First-principles data

formula	space group	system	method	remark	result
AlN	-	Sc–Y complex (Sc$_{Al}$–Y$_{Al}$), q = 0	r²SCAN	such values missed their lab check, which had only other elements	initial-state Al 2p binding-energy shift from the perfect crystal (one atom 2.8 Å from the defect's centre) -0.17 eV; initial-state Al 2p binding-energy shift from the perfect crystal (one atom 3.7 Å from the defect's centre) 0.24 eV; initial-state Al 2p binding-energy shift from the perfect crystal (mean over 2 atoms 4.1 Å from the defect's centre) -0.11 eV; initial-state Al 2p binding-energy shift from the perfect crystal (mean over 2 atoms 4.4 Å from the defect's centre) 0.00 eV; initial-state Al 2p binding-energy shift from the perfect crystal (one atom 6.1 Å from the defect's centre) 0.29 eV
alpha-Al2O3	R-3c	C on O's site next to Ca on Al's site, charge +1	r²SCAN	such values missed their lab check, which had only other elements	initial-state Al 2p binding-energy shift from the perfect crystal (one atom 2.2 Å from the defect's centre) -0.29 eV; initial-state Al 2p binding-energy shift from the perfect crystal (one atom 2.4 Å from the defect's centre) 0.16 eV; initial-state Al 2p binding-energy shift from the perfect crystal (one atom 2.6 Å from the defect's centre) 0.87 eV